DFT results

crystal; symmetry; case; theory; remark; result
B1 MgO; -; uniaxial strain ε = +1.5% along [111]; DFT-r2SCAN; -; frequency of the lowest Γ-point optical mode (negative values denote imaginary frequencies) 395.9 cm⁻¹
RbAlSe₂; R3̄m; -; PET-OMat-S (machine-learned potential); -; "frequency of the lowest Γ-point optical mode (negative values denote imaginary frequencies) 66.78 cm⁻¹; average κL at 300 K 2.076 W m-1 K-1; in-plane (⊥ c) lattice thermal conductivity at 300 K 2.335 W m-1 K-1; lattice contribution to the c-axis thermal conductivity at 300 K 1.560 W m-1 K-1; average κL at 300 K (isotopically pure) 2.091 W m-1 K-1"
SrMoF₆; P312; -; PBEsol+U; -; frequency of the lowest Γ-point optical mode (negative values denote imaginary frequencies) 55.92 cm⁻¹
half-Heusler TiIrAs; -; at 8 GPa; DFT-r2SCAN; -; frequency of the lowest Γ-point optical mode (negative values denote imaginary frequencies) 217.3 cm⁻¹
CdHfO3; R-3; +2.4% biaxial strain in the (10-10) plane; DFT-PBEsol; -; frequency of the lowest Γ-point optical mode (negative values denote imaginary frequencies) 92.47 cm⁻¹
AgPt; P4/nmm; -; DFT-r2SCAN; -; "frequency of the lowest Γ-point optical mode (negative values denote imaginary frequencies) 74.84 cm⁻¹; ρph(300 K) in the ab plane 8.513 micro-ohm cm; e-ph resistivity at 300 K (I ∥ c) 13.25 micro-ohm cm; electron-phonon coupling strength λ 0.297; electron mean free path (EMFP) at 300 K 12.05 nm"
ordered Zn₀.₅Hg₀.₅Te; P3m1; +3% biaxial strain parallel to (112̄0); DFT-r2SCAN; -; frequency of the lowest Γ-point optical mode (negative values denote imaginary frequencies) 19.82 cm⁻¹
CuFeSe₂; P4̄m2; -; rVV10; not the ground state; frequency of the lowest Γ-point optical mode (negative values denote imaginary frequencies) 103.8 cm⁻¹
Ti2S; P63/mmc; -; DFT-HSE06; -; frequency of the lowest Γ-point optical mode (negative values denote imaginary frequencies) 125.5 cm⁻¹
VSnS₂Se₂; P3̄m1; -; rVV10; -; frequency of the lowest Γ-point optical mode (negative values denote imaginary frequencies) 28.39 cm⁻¹
Ga₇P₂As₃Sb₂; R3m; -; GFN1-xTB (tight binding); -; frequency of the lowest Γ-point optical mode (negative values denote imaginary frequencies) 23.07 cm⁻¹
FrBaF₃; R3c; -; DFT-PBEsol; -; frequency of the lowest Γ-point optical mode (negative values denote imaginary frequencies) 35.74 cm⁻¹
Hf₂WSe₂Te₄; P3m1; -; rVV10; -; frequency of the lowest Γ-point optical mode (negative values denote imaginary frequencies) 18.56 cm⁻¹
3R-MoS₂; -; -; rev-vdW-DF2; -; frequency of the lowest Γ-point optical mode (negative values denote imaginary frequencies) 281.1 cm⁻¹
Y₂GaSi₂; Immm; -; DFT-HSE06; -; frequency of the lowest Γ-point optical mode (negative values denote imaginary frequencies) 114.8 cm⁻¹
Tl₂SCl₄IBr; I4mm; with the lattice vectors of Cs₂SCl₄IBr; DFT-r2SCAN; -; frequency of the lowest Γ-point optical mode (negative values denote imaginary frequencies) -25.28 cm⁻¹
ordered MgSe₀.₅Te₀.₅; I4̄2d; +1.2% biaxial strain parallel to (001); DFT-PBEsol; -; "frequency of the lowest Γ-point optical mode (negative values denote imaginary frequencies) 60.59 cm⁻¹; ⟨ε∞⟩ 5.280; mean long-wavelength refractive index 2.298; refractive index difference ne − no -0.002"
Na₂TiCrS₄; P2/m; -; DFT-PBEsol; doubtful; frequency of the lowest Γ-point optical mode (negative values denote imaginary frequencies) 70.19 cm⁻¹
Lu₂Ti₂O₇; C2/m; uniaxial strain ε = +3% along [001]; DFT-r2SCAN; -; frequency of the lowest Γ-point optical mode (negative values denote imaginary frequencies) 100.8 cm⁻¹
HgZn₄Se₄Te; Imm2; -; Stillinger-Weber (force field); -; frequency of the lowest Γ-point optical mode (negative values denote imaginary frequencies) 44.31 cm⁻¹
1T-TiSe₂; P3̄m1; ε = +3.6% along [112̄0], all other strain components zero; rVV10; -; frequency of the lowest Γ-point optical mode (negative values denote imaginary frequencies) 102.9 cm⁻¹
BaAl₂S₄; I422; -; PBEsol+SOC; -; frequency of the lowest Γ-point optical mode (negative values denote imaginary frequencies) 45.68 cm⁻¹
MgZr₂Ge; P4/mmm; -; PET-MAD-S 1.6 (machine-learned potential); -; frequency of the lowest Γ-point optical mode (negative values denote imaginary frequencies) 137.7 cm⁻¹
TaW₂Mo; Immm; at 16 GPa; DFT-HSE06; -; frequency of the lowest Γ-point optical mode (negative values denote imaginary frequencies) 168.1 cm⁻¹
ZrAl2Ge; I4/mmm; -; PET-OMAD-S (machine-learned potential); -; frequency of the lowest Γ-point optical mode (negative values denote imaginary frequencies) 101.9 cm⁻¹
Li₂CdSiSe₄; I4̄; uniaxial strain ε = -2.4% along [100]; DFT-HSE06; -; frequency of the lowest Γ-point optical mode (negative values denote imaginary frequencies) 60.15 cm⁻¹
Mg2LaNbO6; R3; -; SevenNet-0 (machine-learned potential); -; frequency of the lowest Γ-point optical mode (negative values denote imaginary frequencies) 115.8 cm⁻¹
LuHBr₂; P6₃/mmc; -; rVV10; -; frequency of the lowest Γ-point optical mode (negative values denote imaginary frequencies) 16.73 cm⁻¹
Sn₂Si₃C₄Ge; P3m1; -; PET-MAD-S 1.6 (machine-learned potential); -; frequency of the lowest Γ-point optical mode (negative values denote imaginary frequencies) 76.53 cm⁻¹
LaAuZn₂Si; Imm2; -; PET-OMat-S (machine-learned potential); -; frequency of the lowest Γ-point optical mode (negative values denote imaginary frequencies) 62.34 cm⁻¹
CdSnZn2Te4; C2/m; -; DFT-HSE06; -; frequency of the lowest Γ-point optical mode (negative values denote imaginary frequencies) 21.67 cm⁻¹
HfTi₃Mo₂Pt₂; I4mm; +2.4% biaxial strain parallel to (110); PET-OMat-S (machine-learned potential); -; frequency of the lowest Γ-point optical mode (negative values denote imaginary frequencies) 63.65 cm⁻¹